When neutral interstitial nitrogen (N_i) in germanium(IV) nitride (Ge3N4) (P31c) (nitrogen-rich, 28 atoms/cell) is calculated with PBEsol, the formation energy E_f is 3.93 eV.
When an atomically thin sheet of InSbTeSe2 is calculated with PBEsol (remark: doubtful), the E_vac − E_VBM is 5.56 eV.
When titanium replacing tantalum (TiTa) in hafnium tantalum niobium carbide (HfTaNb2C4) (P4/mmm) (substituted fraction x = 1/4) is calculated with PBEsol, the a-axis lattice constant is 4.478 Å, the lattice constant c is 4.469 Å, the mean dopant–neighbour distance over the 6 closest atoms is 2.230 Å and the per-atom volume change ΔV/V0 is -0.442 %.
We ran PBEsol on the (110) surface of Ta2GaAl (Pmmm) (9.3 Å film) and found that its work function Φ is 4.82 eV.
We ran PBEsol on the (010) surface of Ca2Ge2Se3Te3 (Cm) (7.2 Å film) and found that its theoretical Eg is 0.52 eV.
When the zinc-blende aluminum antimonide(110) surface (13.1 Å thick film) is calculated with RPBE+D3 (remark: doubtful: it includes the strain energy of another functional's geometry), the specific surface energy is 0.69 J m-2.
When the (010) surface of palladium diselenide (PdSe2) (Pa-3) (6.4 Å thick film) is calculated with PBEsol, the avg. NN distance rNN is 2.463 Å, the slab thickness between the outermost nuclei is 4.631 Å and the minimum nearest-neighbour distance is 2.438 Å.
When alpha-VSr2O4 (I4/mmm) is calculated with PBE, the formation energy from the elements is -2.76 eV per atom.